First-principles data

crystal	space group	theory	remark	enthalpy of mixing ΔH_mix from the R-3m end members Pb2SnBr6 and Pb2GeBr6 [meV atom⁻¹]
monoclinic Pb4SnGeBr12	C2/m, no. 12	LDA	doubtful: it includes the strain energy of another functional's geometry	-0.851